1. baddeleyite (zirconia), substitutional Ru impurity at the Zr site: r2SCAN with HSE06 band edges (remark: less sure for a partly filled d or f shell; the host's gap may be too narrow) (1+/2+) thermodynamic transition level above the valence band edge 0.83 eV, (1+/2+) thermodynamic transition level below the conduction band edge 4.37 eV, (0/1+) thermodynamic transition level above the valence band edge 2.17 eV, donor ionization energy (0/1+) 3.04 eV, acceptor ionization energy (1-/0) 2.89 eV, (1-/0) thermodynamic transition level below the conduction band edge 2.32 eV
2. zinc blende gallium phosphide [F-43m], Si interstitial: HSE06 hybrid DFT (remark: a lower state may be missing; the guest may have taken a host atom's site; a charge may not be stable; this method missed its lab check) acceptor ionization energy (1-/0) 1.62 eV, (1-/0) thermodynamic transition level below the conduction band edge 0.64 eV, (2-/1-) thermodynamic transition level above the valence band edge 1.77 eV, (2-/1-) thermodynamic transition level below the conduction band edge 0.49 eV
3. ferroelectric lithium niobate [R3c], substitutional W impurity at the Li site: DD-RSH-CAM (remark: spin-orbit coupling matters here, and is left out; less sure for a partly filled d or f shell; a charge may not be stable) (0/1+) thermodynamic transition level above the valence band edge 4.95 eV, donor ionization energy (0/1+) 1.34 eV, acceptor ionization energy (1-/0) 5.09 eV, (1-/0) thermodynamic transition level below the conduction band edge 1.20 eV
4. HfO2 (hafnium oxide) [Pca21], substitutional Ta impurity at the Hf site, spin-polarized, total moment 1 μB at charge state 0 and 2 μB at charge state -1: HISS (remark: this method missed its lab check) acceptor ionization energy (1-/0) 5.82 eV, (1-/0) thermodynamic transition level below the conduction band edge 1.15 eV
5. 3C-SiC [F-43m], Ni on Si's site, net spin 1 μB at charge +1 and 2 μB at charge 0: HISS (remark: this method missed its lab check) (0/1+) thermodynamic transition level above the valence band edge 0.56 eV, donor ionization energy (0/1+) 2.19 eV
6. Co_Pd point defect in a free-standing Cairo-pentagonal PdSe2 monolayer: rev-vdW-DF2 (remark: its spin or shape changed in this method; such values missed their lab check) (0/1+) thermodynamic transition level above the valence band edge -0.34 eV, donor ionization energy (0/1+) 1.73 eV, (+1/0) transition level referenced to vacuum -5.94 eV
7. O_i defect in amorphous In-Ga oxide, cation ratio In:Ga = 1:5, site that at defect charge 0 hosts a peroxo group, with two O–Ga bonds of 1.91 and 2.07 Å from one O and two of 1.98 and 2.29 Å from the other: HSE06 hybrid DFT (remark: a learned potential made the glass; not checked against measurements, and a related check on crystals missed; one site in one model) (2-/0) thermodynamic transition level above the valence band edge 2.07 eV
8. hexagonal gallium nitride, vacant Ga site, lowest-energy configuration for each charge state: DD-r2SCAN (remark: the spin is unsure; not checked against measurements) acceptor ionization energy (1-/0) 1.70 eV, pressure coefficient of ε(0/-1) − EV 3 meV/GPa, pressure coefficient of the depth of the (0/-1) charge transition level below the conduction band edge 35 meV/GPa